Relaxed structures from a DFT study of the aqueous cleavage of the Si-N bond of SiF3-N(CH3)2 (a cluster model of SiCN) by HF2⁻; 3 further explicit waters

They can include metastable forms and fragments. Learned potentials proposed many of the starting structures.

The reactants' complex (2 C, 5 F, 13 H, 1 N, 3 O and 1 Si atoms, charge -1, singlet), relaxed in B3LYP-D4 in a continuum of water:
25
pbc="F F F"
C 0.105 -0.665 -2.582
N 0.04 0.515 -1.704
C 0.98 1.584 -2.081
Si -1.377 0.875 -0.888
F -1.121 1.969 0.234
F -1.983 -0.425 -0.203
F -2.582 1.46 -1.759
F 0.301 -2.854 1.186
F -1.503 -2.472 2.535
O 1.599 -0.617 0.592
O -1.626 0.166 3.234
O 0.954 1.085 2.625
H -0.147 -0.402 -3.624
H 1.126 -1.079 -2.561
H -0.588 -1.445 -2.236
H 0.775 1.954 -3.101
H 2.008 1.19 -2.052
H 0.914 2.425 -1.378
H 1.125 -1.461 0.798
H -0.72 0.498 3.047
H 1.121 -0.25 -0.179
H 1.231 0.468 1.899
H -1.595 -0.783 2.985
H 1.584 0.926 3.343
H -0.619 -2.663 1.869

The products' complex (2 C, 5 F, 13 H, 1 N, 3 O and 1 Si atoms, charge -1, singlet), relaxed in B3LYP-D4 in a continuum of water:
25
pbc="F F F"
C -1.422 1.515 0.561
N -1.285 0.361 -0.354
C -2.54 -0.047 -1.023
Si 1.491 -1.836 0.941
F 3.199 -1.78 0.938
F 1.494 -0.102 1.14
F 1.563 -3.531 0.733
F 1.481 -2.017 2.642
F 1.489 -1.622 -0.772
O -0.271 -1.836 0.89
O 2.332 2.05 -0.214
O 0.939 0.628 -2.195
H -1.786 2.386 -0.001
H -2.137 1.26 1.355
H -0.442 1.735 0.999
H -2.929 0.792 -1.616
H -2.328 -0.901 -1.679
H -3.276 -0.337 -0.261
H -0.896 -0.472 0.178
H -0.647 -1.956 1.772
H 2.059 1.284 0.341
H 1.843 2.805 0.147
H 1.196 -0.229 -1.793
H -0.566 0.574 -1.076
H 1.438 1.278 -1.652

An intermediate (2 C, 5 F, 13 H, 1 N, 3 O and 1 Si atoms, charge -1, singlet), relaxed in B3LYP-D4 in a continuum of water:
25
pbc="F F F"
C -0.992 -1.779 0.359
N -0.614 -0.351 0.497
C -1.807 0.514 0.319
Si 0.573 0.096 2.043
F 0.972 1.516 1.156
F 0.133 -1.328 2.828
F 1.668 0.511 3.254
F -0.686 0.921 2.8
F 1.794 -0.747 1.185
O 2.215 -1.507 -1.454
O 0.727 2.421 -1.403
O 0.281 0.066 -2.74
H -1.471 -1.939 -0.618
H -1.693 -2.049 1.157
H -0.098 -2.407 0.433
H -2.263 0.311 -0.661
H -2.534 0.298 1.11
H -1.513 1.567 0.374
H 1.539 -0.974 -1.929
H 0.498 0.18 -3.677
H -0.002 -0.149 -0.298
H 2.097 -1.26 -0.517
H 0.804 2.133 -0.468
H -0.051 2.999 -1.42
H 0.425 0.955 -2.33

An intermediate (2 C, 5 F, 13 H, 1 N, 3 O and 1 Si atoms, charge -1, singlet), relaxed in B3LYP-D4 in a continuum of water:
25
pbc="F F F"
C -1.631 1.297 0.194
N -0.841 0.366 -0.627
C -0.719 0.889 -1.999
Si -0.855 -1.354 -0.325
F -1.88 -1.23 1.031
F 0.268 -2.033 0.668
F -1.952 -2.355 -1.024
F 0.207 -1.683 -1.627
F 1.802 0.506 2.611
O 1.709 1.007 0.279
O 2.829 -0.835 -1.401
O -0.645 -0.523 3.481
H -1.555 1.055 1.258
H -2.699 1.302 -0.091
H -1.24 2.318 0.05
H -0.295 1.907 -1.969
H -1.705 0.953 -2.495
H -0.062 0.261 -2.608
H 2.271 0.387 -0.253
H 0.212 -0.164 3.176
H -1.098 -0.791 2.66
H 1.775 0.712 1.583
H 0.778 0.787 -0.026
H 3.371 -1.532 -0.999
H 1.952 -1.248 -1.545

An intermediate (2 C, 5 F, 13 H, 1 N, 3 O and 1 Si atoms, charge -1, singlet), relaxed in B3LYP-D4 in a continuum of water:
25
pbc="F F F"
C -0.455 0.355 1.824
N -0.072 0.667 0.419
C 1.252 1.348 0.387
Si -1.441 1.582 -0.585
F -2.464 0.369 -0.228
F -2.617 2.375 -1.449
F -1.273 2.85 0.415
F 0.484 -1.798 -0.656
F -0.51 1.432 -1.909
O 1.377 -0.732 -2.879
O 2.257 -2.29 1.21
O -2.014 -2.582 -0.52
H -1.378 -0.234 1.833
H 0.351 -0.224 2.296
H -0.604 1.289 2.381
H 1.186 2.306 0.918
H 1.997 0.709 0.88
H 1.555 1.52 -0.652
H 0.074 -0.257 -0.048
H 1.054 -1.166 -2.046
H 0.924 0.124 -2.876
H 1.582 -2.099 0.505
H 2.268 -1.49 1.756
H -2.472 -1.737 -0.396
H -1.058 -2.319 -0.578
